Calculations on GaAl2BP4 [Pmm2] with WC yield a volume of 18.0 Å³ per atom.
With PET-OMat-S (machine-learned potential), we obtain for La3Te2S [P-3m1] a lowest optical phonon at the zone centre (negative if imaginary) of 74.14 cm⁻¹.
With LDA, we obtain for Mg2Os2P [P4/mbm] a density of states within about 0.2 eV of the Fermi level of 0.246 states/eV per atom.
Calculations on TaNbRu [I4mm] with HSE06 yield a bulk modulus of 249 GPa.
With MACE-MPA-0+D3(BJ) (machine-learned potential), we obtain for BiSbAlS4Br [Cm] (-1.6% biaxial strain in the (001) plane) an energy relative to the unstrained cell of 3.213 meV/atom and a mean in-plane stress, positive in tension of -1.387 GPa.
Calculations on MgVI4 [R-3m] (ε_[11-20] = +3.6%, uniaxial) with LDA (VWN) yield a magnetic moment of 0.50 μB per atom.
Calculations on FeMn3Al2 [P4/mmm] with r2SCAN+rVV10 yield a density of states within about 0.4 eV of the Fermi level of 0.575 states/eV per atom, a spin polarisation near the Fermi level of -29.71 % and a largest spin moment on one atom of 3.292 μB.
With r²SCAN, we obtain for YGa3 [Pm-3m] a volume of 19.1 Å³ per atom.